Calculated properties

monoclinic O7Sc2SiTi (010) surface in #8, t_film = 13.0 Å
functional: DFT-PBEsol
surface formation energy: 1.28 J m⁻²

orthorhombic Cd2HgSTe2 (010) surface in #44, t_film = 8.9 Å
functional: DFT (LDA)
surface formation energy: 0.32 J m⁻²

rhombohedral AgCu3O2 (0001) surface in #166, t_film = 9.2 Å
functional: MACE-MPA-0 (machine-learned potential)
surface formation energy: 0.29 J m⁻²

Li3Sb in Pm-3m, (111) surface, 7.1 Å film
functional: MACE-MPA-0 (machine-learned potential)
surface formation energy: 0.40 J m⁻²

α-Ti (10-10) surface in #194, t_film = 5.1 Å
functional: EAM (force field)
surface formation energy: 1.36 J m⁻²
expt.: Ti (P63/mmc): mean surface energy = 1.7 J/m²

tetragonal OSZr (100) surface, t_film = 3.6 Å
functional: DFT-PBE
surface formation energy: 0.30 J m⁻²

hcp Zn (0001) surface in #194, t_film = 9.9 Å
functional: DFT-PBE
surface formation energy: 0.29 J m⁻²
expt.: surface energy = 0.4 J/m² (single crystal, (0001) face, 298 K, approximate value, cleavage)

rhombohedral GeN2Zn (11-20) surface in #160, t_film = 4.8 Å
functional: DFT-PBE
surface formation energy: 1.22 J m⁻²

hexagonal MoP (10-10) surface in #194, t_film = 5.5 Å
functional: MACE-MPA-0 (machine-learned potential)
surface formation energy: 1.63 J m⁻²

NaTaO3 in Cmcm, (100) surface, 10.8 Å film
functional: DFT-PBEsol
remark: doubtful: it includes the strain energy of another functional's geometry
surface formation energy: 0.34 J m⁻²

orthorhombic GaNbO4 (010) surface in #65, t_film = 6.7 Å
functional: DFT-PBEsol
surface formation energy: 0.23 J m⁻²

trigonal CdHg2S3 (11-20) surface in #156, t_film = 4.2 Å
functional: DFT-PBE
surface formation energy: 0.16 J m⁻²

rhombohedral CNTi2 (10-10) surface in #166, t_film = 3.5 Å
functional: DFT-PBE
remark: doubtful: it includes the strain energy of another functional's geometry
surface formation energy: 2.72 J m⁻²

matlockite-type BaClF (100) surface in #129, t_film = 10.9 Å
functional: DFT-PBE
remark: doubtful: it includes the strain energy of another functional's geometry
surface formation energy: 0.39 J m⁻²

rock-salt YN in Fm-3m, (001) surface, 7.3 Å film
functional: DFT (LDA)
remark: doubtful: it includes the strain energy of another functional's geometry
surface formation energy: 1.28 J m⁻²

monoclinic CoNiRu (001) surface in #11, t_film = 12.3 Å
functional: PET-OMat-S (machine-learned potential)
surface formation energy: 2.29 J m⁻²